DFT results

Formula & System & Method & Remark & Result \\
\hline
In/W co-substituted anatase TiO$_2$ with 2 In and 1 W on the Ti sublattice per 16 f.u. & lowest arrangement found, stress-free, space group C2 & r2SCAN+rVV10 & not checked against measurements & average length of the bonds to titanium 1.948 Å; shortest bond distance involving titanium 1.859 Å; Ti-site ECoN 5.8; largest Ti displacement magnitude u$_{max}$ from ideal positions 0.15 Å; average length of the bonds to indium 2.104 Å; shortest bond distance involving indium 2.062 Å \\
monoclinic P21/c Hf$_{0.5}$Zr$_{0.5}$O$_2$ co-doped with Ge (6.25%) and Ti (6.25%) on the cation sublattice & stress-free, one quasi-random Hf14Zr14Ge2Ti2O64 cell & r2SCAN+rVV10 & - & average bond distance of Ti to its bonded neighbors 2.001 Å \\